Computed values

Task: estimate the dielectric-dependent PBE0 result for the amorphous Ca0.6Ta0.4O1.6/4H-SiC interface (remark: a learned potential made the glass).
Answer: calculated band gap of the dielectric 6.44 eV

Q: What does r2SCAN+rVV10 give for InP(110) [F-43m] with a ZnRh2O4(110) [Fd-3m] overlayer?
A: The W_sep is 2.44 J/m², the minimum interfacial distance is 2.17 Å and the dipole-induced potential shift at the interface is 0.667 eV.